Task: estimate the binary-encounter-Bethe (BEB) theory on Hartree-Fock orbitals with an ωB97M-V threshold result for gaseous Mo(MeCp) (name: (methylcyclopentadienyl)molybdenum) (remark: not checked against measurements; Hartree-Fock's electronic state may differ from DFT's).
Answer: total electron-impact ionization cross section at 8 eV 0.821 Å², total electron-impact ionization cross section at 10 eV 1.87 Å², total electron-impact ionization cross section at 12 eV 3.24 Å², total electron-impact ionization cross section at 15 eV 5.26 Å², total electron-impact ionization cross section at 20 eV 9.08 Å² and total electron-impact ionization cross section at 30 eV 14.4 Å²